compound	symmetry	theory	result
BeAlF₅	Cmc2₁	DFT (r2SCAN)	optical permittivity ε_opt 1.77
ordered Cd₀.₅Zn₀.₅SiAs₂	I4̄	r²SCAN+rVV10	maximum eigenvalue of the hole effective-mass tensor 0.47 mₑ; energy separation between the highest and second-highest valence bands at the VBM k-point 0.11 eV; minimum CB to CB+1 separation ΔE_min around the CBM 0.09 eV; minimum VB1–VB2 splitting over states near the VBM 0.04 eV; heavier-carrier mean m* 0.42 mₑ
MgZn₂TeO₆	R3	G0W0@r²SCAN (with r²SCAN's spin-orbit coupling added)	theoretical direct QP gap (G₀W₀+SOC) 4.65 eV; theoretical energy difference between the lowest direct and fundamental quasiparticle gaps (G₀W₀ including spin–orbit coupling) 0.03 eV
LaTiNbO₆	Pc	DFT (r2SCAN)	volume 13 Å3/atom
TcRu₂B₅	P6̄m2	B3LYP	density 7.89 g/cc
In₃AsSe₃	R3m	DFT (r2SCAN)	power loss per hot electron to polar optical phonons 0.424 eV/ps; Fröhlich phonon emission time of a hot electron 35.3 fs; m_e* (hot electrons) 0.179 mₑ; power loss per hot hole to polar phonons 1.068 eV/ps; hot-hole polar optical phonon emission time 14.0 fs; effective mass of hot holes 0.725 mₑ
CuScSeS	C2/m	hybrid DFT (HSE06)	formation enthalpy -1.4 eV atom⁻¹
NaSiBO₄	R3c	r²SCAN+rVV10	formation enthalpy -2.7 eV atom⁻¹